Computed values

H interstitial near the amorphous HfO2/amorphous SiO2 interface, on the a-HfO2 side, 1.8 Å from interface 1, bonds: 1 O at charge +1, 2 Hf at charge -1 by r²SCAN (remark: one site in one model; its depth differs with its charge; the same calculation in HSE06 missed its lab check) → E_t − E_v (+1/-1), a-HfO2 3.07 eV
V_O defect in the interface region of a-HfO2 on a-Al2O3, 0.9 angstroms inside the HfO2 (amorphous) from interface 1 by HISS (remark: one site in one model; the defect moves or rebonds away from this site; a lower structure may be missing; the same calculation in HSE06 missed its lab check) → E_t − E_v (+2/0), a-HfO2 4.72 eV